Simulation summary

According to RPBE, Zn_Si at the (011) twin boundary of MnP-type NiSi (1 solute atom per 0.66 nm²) (remark: not checked against measurements) has a segregation energy from a substitutional site in bulk NiSi (negative if bound) (most stable site) of 0.08 eV.